crystal  system  functional  remark  result
α-quartz SiO2(0001) with a geminal silanol density of 9.7 nm⁻²  C atom (in C3H9Si; bonded to 3 H and Si; one of 3 alike) of the adsorbed product of the step O-H* + SiMe3(NMe2) → O-SiMe3* + HNMe2, surface coverage 0.70 nm⁻²  PBEsol ΔSCF on r²SCAN+rVV10 geometries  not checked against measurements; the product may have lower forms  core-level C 1s binding-energy shift (relative to C bonded to 3 H and Si in gaseous SiMe3(NMe2)) -0.09 eV
pristine (0001) facet of β-phase Si3N4  C atom (in C8H21N2Si; bonded to 3 H and C; one of 4 alike) of reacted SiH2(NEt2)2 (split into C8H21N2Si (on N and Si) and H (on Si)), surface coverage 0.67 nm⁻²  HSE06 ΔSCF on r²SCAN+rVV10 geometries  not checked against measurements; the surface is metastable, as it has a lower form; other products may be lower  core-level C 1s binding-energy shift (relative to C bonded to 3 H and C in gaseous SiH2(NEt2)2) 0.64 eV
hydroxylated wurtzite ZnO(0001), with 5.6 bridging OH per nm²  C atom (in C2H6InO; bonded to 2 H, C and In) of the adsorbed product of the step O-InEt2* + H2O → O-InEt(OH)* + C2H6 (earlier: InEt3 binds at O-H and loses Et as C2H6), coverage 0.92 per nm²  HSE06 ΔSCF on r²SCAN+rVV10 geometries  not checked against measurements; the slab has an unscreened polarization field; the product may have lower forms  core-level C 1s binding-energy shift (relative to C bonded to 2 H, C and In in gaseous InEt3) -1.48 eV
monoclinic HfO2  pair made of Sr substituting for Hf and C substituting for O, charge -2, on the O site with 3 Hf at 2.04 to 2.14 Å, atom: C with 1 O at 1.61 Å, 3 Hf at 2.08 to 2.39 Å and 1 Sr at 2.63 Å, part of the defect  PBEsol ΔSCF on r²SCAN geometries  such values missed their lab check  core-level C 1s binding-energy shift (relative to interstitial C at charge +4) -9.48 eV
bare Ru(0001)  C atom (in C2H6N; bonded to 3 H and N; C-N 1.45 Å) of the adsorbed product of the step Ta(NMe2)5 → Ta(NMe2)4* + NMe2*, coverage 0.99 per nm²  r²SCAN ΔSCF on r²SCAN+rVV10 geometries  not checked against measurements; the product may have lower forms  core-level C 1s binding-energy shift (relative to C bonded to 3 H and N in gaseous Ta(NMe2)5, after adding the adsorbate-free surface's work function) 0.12 eV
hydroxylated monoclinic ZrO2(-111), with 4.5 bridging OH per nm²  C atom (bonded to 3 H and N; one of 6 alike) of intact adsorbed SiH(NMe2)3, coverage 0.75 per nm²  PBEsol ΔSCF on r²SCAN+rVV10 geometries  not checked against measurements; a bond of the surface opens  core-level C 1s binding-energy shift (relative to C bonded to 3 H and N in gaseous SiH(NMe2)3) -0.63 eV
4H-SiC(0001), with one OH on each top Si atom  C atom (bonded to 3 H and N; one of 8 alike) of intact adsorbed Zr(NMe2)4, coverage 1.02 per nm²  r²SCAN ΔSCF on r²SCAN+rVV10 geometries  not checked against measurements; an idealized termination; at best metastable, as a reacted form is lower  core-level C 1s binding-energy shift (relative to C bonded to 3 H and N in gaseous Zr(NMe2)4, a mean over 8 such atoms) -0.61 eV; initial-state part of the C 1s shift (relative to C bonded to 3 H and N in gaseous Zr(NMe2)4, a mean over 8 such atoms) 0.47 eV; final-state (screening) part of the C 1s shift (relative to C bonded to 3 H and N in gaseous Zr(NMe2)4, a mean over 8 such atoms) -1.08 eV